First-principles data

crystal & symmetry & method & formation energy per atom [eV/atom] \\
\hline
La3Ni3Si7 & Amm2 & DFT (r2SCAN) & -0.77 \\
Ga4Si2As2TeSe3 & P3m1 & vdW-DF3-opt2 & -0.32 \\
Ga₂PTe & P3̄m1, #164 & DFT (r2SCAN) & -0.43 \\
CaZn₂Al₂ & I4/mmm, #139 & DFT (r2SCAN) & -0.34 \\